Computed values

amorphous SiO2 with a methylated surface, used as a model of SiOCH, having 2.8 Si-CH3 and 1.4 OH per square nanometer, reaction BuNH2 → C4H10N* + H* (by N-H scission, opening one of the surface's Si-O bonds; BuNH2 = butylamine), A = 1.45 nm², P = 10 Pa by transition-state theory on HSE06-D3(BJ)//r²SCAN+rVV10 (remark: r2SCAN+rVV10 missed its lab check on sticking probabilities; a lower path may exist; one patch of a glass that a learned potential made; the product can fall back, so it assumes a further step that takes 1 s; the slab may have a lower form; with estimated vibrations) => log10 of the net rate per site in s⁻¹, ignoring competing reactions (150 °C) -8.6, log10 of the net rate per site in s⁻¹, ignoring competing reactions (250 °C) -9.3, log10 of the net rate per site in s⁻¹, ignoring competing reactions (350 °C) -10.1, log10 of the net rate per site in s⁻¹, ignoring competing reactions (450 °C) -10.7